Task: estimate the r²SCAN+rVV10 result for a parallel GaSe homobilayer undergoing a sliding-induced stacking transition from AbbA BccB to AbbA CaaC (anion positions in capital letters, lowest atomic plane first) (remark: not checked against measurements; the shear stress is rough).
Answer: τ_max for interlayer sliding 266 MPa

Q: What does LAK on r²SCAN geometries give for Ge (Fd-3m) with Sn on 1.56% of the Ge sites (6.8×10²⁰ cm⁻³) (periodic array of neutral dopants, at the undoped r2SCAN lattice, no spin-orbit coupling, conduction band edge taken at L) (remark: not checked against measurements)?
A: The impurity potential seen by electrons 0.02 eV from E_C at a crystal momentum transfer of 0.96 Å⁻¹ (rms matrix element × V_cell) is 58 eV Å³.

Task: estimate the DFT-r2SCAN result for the (C_O + Mg_Hf) complex in ordered Hf0.5Zr0.5O2 (Pc, monoclinic) (polar orthorhombic phase, Hf and Zr in alternate (001) planes, charge +2, at a 3-fold site of O, C1 symmetry, local vibrational mode: the 3rd highest of 3) (remark: may lie within the host's longitudinal optical band).
Answer: modal KE fraction (O neighbour, 1.30 Å from defect C) 0.42, modal KE fraction (O neighbour, 1.32 Å from defect C) 0.40 and kinetic energy distribution (KED) fraction for the C atom in the defect 0.16

Task: estimate the HSE06 ΔSCF on r²SCAN+rVV10 geometries result for a Br atom (bonded to Ge of the surface) of reacted HBr (split into Br (on Ge) and H (on Ge)) on clean Ge(100)-p(2×2) with buckled dimers (surface coverage 0.78 nm⁻²) (remark: not checked against measurements; other products may be lower).
Answer: Br 3d5/2 binding energy minus that of Br bonded to H in gaseous HBr -3.98 eV